DFT results

When HfIn (100) (#123) (terminated by Hf over In) is calculated with r²SCAN, the electron work function is 3.37 eV.
When Ba4YCo3O12 (001) (#12) (terminated by 3 O over Ba) is calculated with r²SCAN, the electron work function is 4.61 eV.
We ran r²SCAN on MnFeAl12 (010) (#38) (terminated by 4 Al over MnFeAl4) and found that its electron work function is 3.93 eV.
When La2Y3Ni2 (001) (#12) (terminated by half a layer of Y over La) is calculated with r²SCAN, the electron work function is 3.03 eV.
We ran r²SCAN on the (001) surface of LaFe2P2 (I4/mmm) (ending in La over P) and found that its electron work function is 3.12 eV.
We ran r²SCAN on Y5Ir3 (0001) (#193) (terminated by 2 Y over Y3Ir3) and found that its electron work function is 2.62 eV.
When TaNbGaC (10-11) (#186) (terminated by Ga over Nb) is calculated with r²SCAN, the electron work function is 4.08 eV.
We ran r²SCAN on Ba2PdGa10 (101) (#139) (terminated by Ga over Ga, Ga, Ga and Ba) and found that its electron work function is 3.84 eV.